{"compound": "Ba2ZnN2(001) (I4/mmm) covered by AlP(110) (F-43m)", "method": "r2SCAN+rVV10", "work of separation [J/m²]": 0.831, "shortest distance across [Å]": 1.80, "interface dipole [eV]": 2.58}
{"compound": "ZnGa2O4(100) (Fd-3m) covered by MgO(100) (Fm-3m)", "method": "r2SCAN+rVV10", "work of separation [J/m²]": 1.17, "shortest distance across [Å]": 1.92, "interface dipole [eV]": -1.42}
{"compound": "TiN(100) (Fm-3m) deposited on BaAgSb(10-10) (P63/mmc)", "method": "r2SCAN+rVV10 with HSE06 band edges", "remark": "this method failed a lab check: a barrier's change between two metals on one substrate", "electron barrier [eV]": 0.158, "hole barrier [eV]": 0.197}
{"compound": "Pd(111) on Ga2O3(010) (β-gallia structure)", "method": "r2SCAN+rVV10", "remark": "this method failed a lab check: a work of adhesion's change between two substrates", "work of separation [J/m²]": 1.85, "work of adhesion (at most twice the metal's surface energy) [J/m²]": 1.85, "contact angle [degrees]": 91.2}
{"compound": "Pnma Ir3Si4(100) on Pnma SrHfO3(010), fit 2", "method": "r2SCAN+rVV10 with HSE06 band edges", "remark": "this method failed a lab check: a barrier's change between two metals on one substrate", "electron barrier [eV]": 1.90, "hole barrier [eV]": 3.84}
{"compound": "NdSF(001) (P4/nmm) covered by TiN(100) (Fm-3m)", "method": "r2SCAN+rVV10", "shortest distance across [Å]": 2.94, "interface dipole [eV]": -1.66}
{"compound": "Fm-3m LaBi(100) on I4/mmm Ba2ZnN2(001)", "method": "r2SCAN+rVV10", "shortest distance across [Å]": 2.22, "interface dipole [eV]": 2.19}
{"compound": "BeS(111)B (F-43m) on CaZn2P2(0001) (P-3m1)", "method": "r2SCAN+rVV10 with HSE06 band edges", "valence offset (film less substrate) [eV]": -1.46, "conduction offset (film less substrate) [eV]": 1.12}
{"compound": "Zn0.1875Cd0.8125Se/Zn0.375Cd0.25Mg0.375S0.6875Se0.3125 on InP(001)", "method": "HSE06 + spin-orbit coupling", "electron barrier from the first layer into the second [eV]": 0.749, "hole barrier from the first layer into the second [eV]": 0.503, "calculated first layer's gap [eV]": 1.46, "calculated second layer's gap [eV]": 2.71}
{"compound": "R-3m GeSb2Te4(0001) on I-42m Cu2CdSnTe4(101)", "method": "r2SCAN+rVV10 with HSE06 band edges", "valence offset (film less substrate) [eV]": 0.233, "conduction offset (film less substrate) [eV]": -0.0518}
{"compound": "Fm-3m SrSe(100) on P4mm BaTiO3(100)", "method": "r2SCAN+rVV10 with HSE06 band edges", "valence offset (film less substrate) [eV]": 2.01, "conduction offset (film less substrate) [eV]": 1.66}
{"compound": "Sb2Te3(0001) (R-3m) covered by CaMoO4(001) (I41/a)", "method": "r2SCAN+rVV10", "work of separation [J/m²]": 0.278, "shortest distance across [Å]": 3.20, "interface dipole [eV]": 0.233}